DFT results

NH2/NH-terminated a-Si3N4 (4.3 NH2 nm⁻², 4.3 NH nm⁻²), surface Si atom (bonded to 4 N, and to F of the adsorbate; 1.8 Å below the adsorbate-free surface's top heavy atom) beside reacted XeF2 (split into Xe (with no bond to the surface) and 2 × F (on Si)), surface coverage 0.86 nm⁻² by r2SCAN+rVV10 (remark: one small patch, and a learned potential made the glass; the surface is metastable, as it has a lower form; other products may be lower) → min. Si-N bond distance 1.76 Å, maximum Si–N bond length 1.95 Å, r(Si_surf–F_ads) 1.65 Å
5-layer WS2 with AbA BcB AbA CaC AcA stacking, stacking order: bottom → top, anions: uppercase by LDA (remark: not checked against measurements) → lattice constant set equal to that of the freestanding monolayer 3.131 Å, potential step (top vacuum minus bottom vacuum) 77.9 mV, out-of-plane polarization P_2D (positive upward) 0.690 pC/m